Computed values

## wurtzite ZnO (P63mc), vacancy of O next to a vacancy of O, charge +1, spin 1/2, about C1 symmetry, nucleus: Zn with 3 O at 1.95 to 1.97 Å, 5.58 Å from the atom with the most spin
r²SCAN on HSE06 geometries results
remark: this charge is never the stable one
quadrupole coupling eQVzz/h of ⁶⁷Zn: 23.0 MHz
net spin on the atom (in its Voronoi cell): 0.036 electrons